Computed values

MgO (space group Fm-3m), C on O's site, charge +3, spin 1/2, about Cs symmetry, nucleus: Mg with 6 O at 1.99 to 2.15 Å and 1 C at 2.40 Å, 2.4 Å from the atom with the most spin; r²SCAN on HSE06 geometries (remark: this charge is never the stable one); magnesium-25 quadrupole coupling constant eQV_zz/h 1.92 MHz; N↑ − N↓ in the atom's Voronoi cell 0.002 electrons